First-principles data

[DFT-HSE06] orthorhombic tridymite (SiO2) (C2221, #20), +2% uniaxial strain along [100], other dimensions held: computed band gap = 7.35 eV; vs lab value: unstrained SiO2 (quartz, P3121): band gap = 9.0 eV (approximate)
[r2SCANh] Cd3Mg3S2Te4 (P3m1, #156): computed band gap = 1.41 eV
[OFR2] BaIrPb (P4/nmm, #129), at 8 GPa: computed band gap = 0.00 eV
[evGW@r2SCAN] BaSnF6 (Fm-3m, #225), +1.6% biaxial strain in the (111) plane, other dimensions held: computed band gap = 11.80 eV
[HSE06+D3(BJ)] VSe2 (P-3m1, #164), spins alternating (10-11) planes: computed band gap = 0.00 eV
[DFT (LDA)] LiO2 (Fm-3m, #225): computed band gap = 0.00 eV
[B1WC] Lu2CCl2 (R-3m, #166): computed band gap = 1.84 eV
[HISS] TaCo4Al5 (P4/mmm, #123), +0.5% biaxial strain in the (001) plane: computed band gap = 0.00 eV